| Compound | Space group | Method | Result |
|---|---|---|---|
| Ag₂HgSiS₄ | No. 121 | r2SCAN | hole mass (in the ab plane) 0.74 m_e |
| CsPdH₂ | No. 63 | r2SCAN | theoretical band gap 0.00 eV |